PBEsol + non-self-consistent spin-orbit coupling on rescaled r2SCAN geometries gives a free-standing 0.64 nm thick (111) film of cubic TaC in Fm-3m, cubic (5 atomic planes, both outermost planes Ta, [1-21] transport at 300 K) (remark: not checked against measurements) a Sharvin conductance per width G$_{Sh}$/W at a Fermi-level offset of -0.2 eV of 9.07 G₀/nm, a Sharvin conductance per width G$_{Sh}$/W at a Fermi-level offset of -0.1 eV of 9.56 G₀/nm, a Sharvin conductance per width G$_{Sh}$/W at a Fermi-level offset of +0.1 eV of 6.36 G₀/nm and a Sharvin conductance per width G$_{Sh}$/W at a Fermi-level offset of +0.2 eV of 5.96 G₀/nm.
r2SCAN gives a free-standing 0.68 nm thick (112) film of tetragonal NbAs in I4$_{1}$md, tetragonal (6-atomic-layer slab with inequivalent surfaces, ordered N overlayer adsorbed on the Nb-terminated top at a coverage of 3.2 atoms nm⁻², current in the [1-10] direction at 300 K) (remark: not checked against measurements; magnetic here, unlike the bulk, perhaps spuriously; functionals differ widely on its moments; very sensitive to the Fermi level) a Sharvin conductance per width G$_{Sh}$/W at a Fermi-level offset of -0.2 eV of 1.61 G₀/nm, a Sharvin conductance per width G$_{Sh}$/W at a Fermi-level offset of -0.1 eV of 1.34 G₀/nm, a Sharvin conductance per width G$_{Sh}$/W at a Fermi-level offset of +0.1 eV of 1.32 G₀/nm and a Sharvin conductance per width G$_{Sh}$/W at a Fermi-level offset of +0.2 eV of 2.01 G₀/nm.
PBEsol + non-self-consistent spin-orbit coupling on rescaled r2SCAN geometries gives a free-standing 2.2 nm thick (100) film of cubic TaN in Fm-3m, cubic (10-layer slab at 300 K, current in the [011] direction) (remark: not checked against measurements) a ballistic conductance per unit width of 32.1 G₀/nm, an area-specific ballistic conductance G$_{bal}$/A of 1.14 ×10¹⁵ S/m², a ballistic conductance per area normalized to the bulk value of 0.721 and a σ/σ$_{bulk}$ (same constant τ) of 0.553.
RPBE on rescaled r2SCAN geometries predicts that a free-standing 2.43 nm thick (010) film of HfSi2 in Cmcm (16 atomic layers, both faces Si-terminated and cut 2.10 Å above the next Hf layer, 300 K, current along [100]) (remark: not checked against measurements) has a ballistic conductance per unit width of 13.5 G₀/nm, an area-specific ballistic conductance G$_{bal}$/A of 0.425 ×10¹⁵ S/m², a ballistic conductance per area normalized to the bulk value of 1.12 and a σ/σ$_{bulk}$ (same constant τ) of 0.993.